DFT results

| formula | symmetry | system | theory | remark | result |
|---|---|---|---|---|---|
| orthorhombic KGa (0 0 1) surface | Pnma | 12.7-Å-thick slab | r2SCAN | - | work function 2.4 eV |
| SnGe4O9 | C2 | neutral Ge interstitial, 28-atom cell, from the pure elements | r2SCAN+SOC | doubtful: it includes the strain energy of another functional's geometry | formation energy 1.7 eV |